Compound; Space group; System; Functional; Remark; Result
FeGa3; P42/mnm; +2.25% shear strain between [100] and [001]; r2SCAN; -; "mean nearest-neighbour distance 2.352 Å; distance from gallium to the closest atom in its first coordination shell 2.333 Å; longest Ga–neighbour distance in the first coordination sphere 2.495 Å"
hexagonal BiIn; P-6m2; +1% uniaxial strain along [0001]; r2SCAN; doubtful: the k-mesh, or the interpolation on it, may be too coarse; cell length c 6.002 Å
tetragonal ordered Ba0.5Sr0.5Cl2; P4/mmm; +2.4% biaxial strain in the (110) plane; HSE06; -; effective mass of electrons 0.46 m0
monoclinic C6H8N2O2; P2_1/c; at 8 GPa; r2SCAN+rVV10; -; directionally averaged hole effective mass (harmonic mean) 1.702 m0
cubic AsMnMo; P-43m; -; PBEsol; -; "isotropic aggregate VP 5.966 km s⁻¹; transverse acoustic velocity vT in polycrystalline form 3.007 km s⁻¹; Debye temperature from elastic wave velocities 406.3 K"
CoPd3Pt3; R3m; -; PBEsol; -; "density of states N(E) averaged over approximately EF ± 0.2 eV 1.462 states/eV per atom; spin polarization around the Fermi energy -11.38 %; largest single-site spin moment (m_max) 2.001 μ_B"
tetragonal Co2MnNi; P4/mmm; -; PBEsol; -; "single-crystal elastic constant C12 181.1 GPa; single-crystal elastic constant C13 187.0 GPa; single-crystal elastic constant C33 328.0 GPa; single-crystal elastic constant C44 191.3 GPa; largest single-site spin moment (m_max) 2.109 μ_B; Hill-averaged Poisson ratio 0.263"
Hf3TeS5; P31m; -; rev-vdW-DF2; -; effective mass of electrons 0.53 m0